(101)-oriented α-cristobalite SiO2 with surface concentrations of 2.4 × 10¹⁴ OSi(CH3)3/cm² and 2.4 × 10¹⁴ OH/cm², C atom (in a molecule with no bond to the surface; bonded to H and 2 C; one of 3 alike) of intact adsorbed pyridine, coverage 0.61 per nm² by PBEsol ΔSCF on r2SCAN+rVV10 geometries (remark: its lab check passed, but had no case like this; one of several forms of this termination) -> C 1s BE (vs. E_vac of the adsorbate-free surface, one-point calibration to experiment) 290.53 eV